Li8Ta2O9 (P-1), interstitial O by HSE06 => transition level above valence band (-1/-2) 2.48 eV, transition level below conduction band (-1/-2) 3.08 eV
Ca2PtRhO6 (101) (C2/m), outermost layer 2 O, subsurface O, from the bulk band edges by HSE06 => electron affinity 5.12 eV
Hf2N2S (Immm), F on S's site by DD-RSH-CAM => transition level above valence band (+1/0) 2.76 eV, transition level below conduction band (+1/0) 0.76 eV, transition level above valence band (0/-1) 3.08 eV, transition level below conduction band (0/-1) 0.45 eV
MgBeS2 (I-42d), H(i) center, optimal growth conditions for forming the defect by r²SCAN with HSE06 band edges => formation energy with Fermi level at valence band top (charge +1) -0.06 eV, formation energy with Fermi level at valence band top (charge 0) 3.19 eV, formation energy with Fermi level at valence band top (charge -1) 4.60 eV
La3InC (Pm-3m), (100) surface, ending in LaIn over La2C and, on the other side, ending in La2C over LaIn by r²SCAN => mean surface energy 0.76 J/m², mean tensile surface stress averaged over directions 1.2 N/m
Sc2Ge1.5Si0.5O7 (C2/m), disordered solid solution by HSE06 => calculated band gap with spin-orbit coupling 6.48 eV, calculated least direct gap 6.52 eV, calculated gap bowing 0.02 eV
zinc-blende InP (F-43m), Sn on In's site next to a vacancy of P by HSE06 => transition level above valence band (+2/0) 0.80 eV, transition level below conduction band (+2/0) 0.55 eV
cubic tricopper nitride, Cu(i) center, atomic chemical potentials pinned by the products of host decomposition by r²SCAN with HSE06 band edges => formation energy with Fermi level at valence band top (charge +1) -0.62 eV, formation energy with Fermi level at valence band top (charge 0) 0.23 eV
Tm3Fe4Ge4 (001) (Immm), outermost layer TmGe2, subsurface Tm and, on the other side, outermost layer Tm, subsurface 2 Fe by r²SCAN => mean surface energy 1.58 J/m², mean tensile surface stress averaged over directions 0.9 N/m
beta-Mg2P2O7 (C2/m), C on O's site, site 2c at 0 0 0.5 by r²SCAN with HSE06 band edges => emission width at 300 K (hole capture at charge -2) 0.83 eV
tetradymite-type Sb2Te2Se (R-3m) by r²SCAN+rVV10 => formation energy -0.20 eV per atom
ordered ferroelectric Hf0.5Zr0.5O2 (Pc), migration of the gallium interstitial, q=+1 by r²SCAN => migration barrier (along [1 0 0]) 1.60 eV, upper bound on the migration barrier (within the (0 1 0) plane) 1.87 eV, upper bound on the migration barrier (in all three dimensions) 2.01 eV